First-principles data

Compound	Symmetry	System	Functional	Remark	Result
GaSBr	Pmmn	point defect I_Br, site fraction 1/8	PBE+D3(BJ)	-	lattice constant a 3.568 Å; lattice constant b 5.038 Å; lattice constant c 7.861 Å; mean distance from the doped site to its 2 nearest neighbours 2.726 Å; change in volume per atom 2.446 %
SnSeS	P1	ultrathin sheet, 1-layer	LDA	doubtful	electron affinity 5.6 eV
ordered ZrSe0.5Te1.5	P3m1	point defect Nb_Zr (next to 6 Te), dopant: Nb, 25%	r2SCAN	-	density of states within about 0.4 eV of the Fermi level 0.438 states/eV per atom
molybdenum sulfide selenide (MoSeS)	C2/m	point defect Cl_S (site 2 of 2), site fraction 1/8	PBE+D3(BJ)	-	substitution energy 1.3 eV
Rb2SnO2	P212121	(1 0 0)-oriented surface, d_slab = 8.8 Å	PBE	-	electron affinity 0.8 eV
C54 titanium disilicide	Fddd	(0 1 0)-oriented surface, d_slab = 10.2 Å	RPBE	doubtful: it includes the strain energy of another functional's geometry	surface energy 1.7 J/m²
lead(II) oxide (PbO)	-	ultrathin sheet	HSE06	-	electron affinity 1.7 eV
ordered LiCl0.5I0.5	R-3m	(11-20)-oriented surface, d_slab = 4.0 Å	RPBE	-	ionization potential 6.2 eV
BeSiCS	-	ultrathin sheet	PBE	-	lattice constant a 3.237 Å; mean distance to the nearest neighbour 1.900 Å; height between the outermost atoms 3.152 Å; mean distance from Be to its 3 nearest neighbours 1.874 Å
Si2GeC	P-4m2	-	PET-OMAD-S (machine-learned potential)	-	highest zone-centre vibration of the computed cell 638.3 cm⁻¹
MnNi2Si	-	slab cut parallel to the (110) plane, approx. thickness 8 Å, Be instead of the outermost Mn	PBE	-	mean distance to the nearest neighbour 2.334 Å; height between the outermost atoms 5.863 Å; distance from a replaced site to the nearest atom of the rest of the film 2.270 Å
Na6S5O	P31m	-	r2SCAN	-	formation energy -1.1 eV per atom
MgSiN2	R3m	(11-20) surface, 4.6 Å film	PBE	-	ionization potential 5.0 eV
Sb2SeSTe	Pm	-	LDA	-	volume 27 Å³ per atom
epsilon-Cu3Sn	Pmmn	(100) surface, 4.3 Å film	LDA	-	work function 4.7 eV
D022 niobium trialuminide	I4/mmm	(1 0 0)-oriented surface, d_slab = 3.8 Å	r2SCAN	-	work function 4.2 eV